DFT results

With LAK on r²SCAN geometries, we obtain for an O atom (bonded to 2 In and 2 Ga; 3.31 Å from the defect) at an O vacancy holding one H (charge -1; as H on metal; the missing O was bonded to 1 In and 2 Ga; nearest metals Ga at 1.6 Å, In at 1.7 Å, Ga at 2.2 Å, Ga at 3.3 Å and In at 3.4 Å) in a-InGaO (In:Ga = 1:5) (remark: such values missed their lab check; a learned potential made the glass; metals trap two of the electrons, and in HSE06 such forms are almost never as stable as charge +1; includes a lasting rearrangement of the glass) a quadrupole coupling C_Q of ¹⁷O of 1.67 MHz.

Calculations on the reaction AlH3(N(CH3)3)* → AlH3* + N(CH3)3* on Al-terminated θ-CuAl2(001) precovered with 21.9 Cu per nm² (1.46 nm² cell) with harmonic transition-state theory on r²SCAN+rVV10//rev-vdW-DF2 (remark: the same calculation in rev-vdW-DF2 missed its lab check on clean surfaces' barriers; the surface itself rearranges; the layer rearranges into a lower form than its reference; an adsorbed state may be short-lived; it may split as it lands; the layer has a lower arrangement that the search missed; counts from the reactant's rearranged layer; the layer is metastable; may be too fast, as any rise to the separated fragments isn't counted) yield a log10 of the forward rate constant in s⁻¹ (200 °C) of 5.2, a log10 of the forward rate constant in s⁻¹ (300 °C) of 6.6 and a log10 of the forward rate constant in s⁻¹ (400 °C) of 7.6.

Calculations on a surface Hf atom (bonded to 6 O, and to Cl of the adsorbate; 1.3 Å below the adsorbate-free surface's top heavy atom; one of 3 alike) beside the adsorbed product of the step TiCl3* → TiCl2* + Cl* (earlier: TiCl4 dissociates at its bond to Cl) on bare monoclinic HfO2(-111) (coverage 0.76 per nm²) with r²SCAN+rVV10 (remark: the product may have lower forms) yield a shortest bond length Hf-O of 2.01 Å, a longest bond length Hf-O of 2.24 Å and a bond length Hf-Cl (to the adsorbate) of 2.69 Å.

With DFT (r2SCAN), we obtain for substitutional Er on the Sr site (Er_Sr) in tausonite (SrTiO₃) a Bader charge of the Er atom (defect charge +1) of 2.23 e.

With r²SCAN + harmonic transition-state theory, we obtain for S migration by the interstitial mechanism in TaN [P-6m2] (at rest S takes a site of N and pushes that atom out, in the slowest direction, along [001]) (remark: not checked against measurements; the small cell strains the interstitial, raising its energy; the small cell strains the saddle, raising its energy; a lower path may have been missed; most of the impurity would be trapped at vacancies, so a measured diffusivity would be lower) a log10 of the diffusivity in m²/s (100 °C) of -90.2, a log10 of the diffusivity in m²/s (400 °C) of -53.1, a log10 of the diffusivity in m²/s (800 °C) of -35.9, an activation energy of diffusion (Arrhenius slope at 400 °C) of 6.16 eV and a log10 of the diffusion prefactor D0 in m²/s (400 °C) of -7.0.

Calculations on a Ga atom (neighbours O at 1.82, 1.86 and 1.92 Å; H at 1.57 Å; nearest metal Ga at 3.06 Å; 1.57 Å from the defect) at an O vacancy holding one H (charge -1; as H on metal; the missing O was bonded to 1 In and 2 Ga; nearest metals Ga at 1.8 Å, In at 2.1 Å, Ga at 2.4 Å, In at 3.0 Å and Ga at 3.6 Å) in a-InGaO (In:Ga = 1:2) with LAK on r²SCAN geometries (remark: such values missed their lab check; a learned potential made the glass; it may ionize in a larger cell; metals trap two of the electrons, and in HSE06 such forms are almost never as stable as charge +1) yield a quadrupole coupling C_Q of ⁷¹Ga of 20.7 MHz and a field-gradient asymmetry η of 0.41.

Calculations on RuCl₄ + N₂H₄ → Ru(NH₂NH)Cl₃ + HCl (gas-phase protonolysis) with PBE0-D3(BJ)//ωB97X-D3(BJ) (remark: the same calculation in ωB97M-V missed its lab check on activation energies; the saddle lies below the separated products; a ground state's spin is unsure) yield an activation enthalpy at 298 K (from separated reactants, triplet path) of -73.9 kJ/mol.

Calculations on the reaction SiH3CH3* → SiH2CH3* + H* on Si-terminated Mo3Si(110) precovered with 11.1 C per nm² (1.35 nm² cell) with harmonic transition-state theory on RPBE//rev-vdW-DF2 (remark: the layer has a lower arrangement that the search missed; the surface itself rearranges; counts from the reactant's rearranged layer; may include a further rebuilding of the surface; any barrier to entering the layer is left out) yield a log10 of the reaction probability per collision from the gas (300 °C, if the layer doesn't block it) of -10.3.